Calculated properties

hybrid DFT (HSE06) run on tetragonal Mg5BaSb4 (#119) finished: computed least direct gap = 1.22 eV
PBEsol+DMFT at 600 K, paramagnetic run on monoclinic TiCl3 (#12), double counting: following, kelvin: 600 finished: paramagnet's gap by DMFT = 0.6 eV, paramagnet's largest lasting local moment along one axis by DMFT = 1.0 μB, largest instantaneous local moment along one axis by DMFT = 1.40 μB